Calculations on W2O3Te3 [Cmmm] with r2SCAN meta-GGA (remark: doubtful: it includes the strain energy of another functional's geometry) yield a formation enthalpy of -0.9 eV atom⁻¹.
When LiNbO3 (R3c) is measured, the formation enthalpy is -2.774 eV/atom. Calculations on ilmenite-type LiNbO3 [R-3] with GGA-PBEsol (remark: doubtful: it includes the strain energy of another functional's geometry) yield a formation enthalpy of -2.7 eV atom⁻¹.
With r2SCAN meta-GGA, we obtain for Ge2 Pd1 Pt1 [P2_1, no. 4] (remark: doubtful: it includes the strain energy of another functional's geometry) a formation enthalpy of -0.3 eV atom⁻¹.
Calculations on C5 Si3 W2 [I-4m2, no. 119] with r2SCAN meta-GGA yield a formation enthalpy of 0.1 eV atom⁻¹.
Calculations on hexagonal Ni2In [P63/mmc] with DFT-LDA yield a formation enthalpy of -0.1 eV atom⁻¹.
Calculations on Al1 Ga2 N3 [Cm, no. 8] with MACE-MPA-0 (machine-learned potential) yield a formation enthalpy of -0.8 eV atom⁻¹.
Calculations on Li1 Mg1 Pt1 Sn1 [F-43m, no. 216] with WC yield a formation enthalpy of -0.7 eV atom⁻¹.
With GGA-PBE, we obtain for N8 Si3 Zr3 [P-6, no. 174] a formation enthalpy of -1.1 eV atom⁻¹.
With DFT-LDA, we obtain for Al1 In1 Se3 [R-3c, no. 167] a formation enthalpy of -0.6 eV atom⁻¹.
With PBE+D3(BJ), we obtain for S4 Ta1 W1 [P-3m1, no. 164] a formation enthalpy of -1.1 eV atom⁻¹.
Calculations on Mo4S4SeTe3 [P3m1] with revPBE (remark: doubtful: it includes the strain energy of another functional's geometry) yield a formation enthalpy of -0.5 eV atom⁻¹.
Calculations on cubic BaSnO3 [Pm-3m, no. 221] with GGA-PBE yield a formation enthalpy of -2.2 eV atom⁻¹.
With GGA-PBE, we obtain for Ga1 O3 Sc1 [P6_3/mmc, no. 194] a formation enthalpy of -2.7 eV atom⁻¹.
With PBE+U, we obtain for Ba2 Co1 Ga3 O8 [P2_1, no. 4] a formation enthalpy of -2.4 eV atom⁻¹.
With DFT-LDA, we obtain for Cd1 Li6 Zn1 [R-3m, no. 166] a formation enthalpy of -0.1 eV atom⁻¹.
With GGA-PBEsol, we obtain for GeSi4C5 [I-4m2] a formation enthalpy of -0.1 eV atom⁻¹.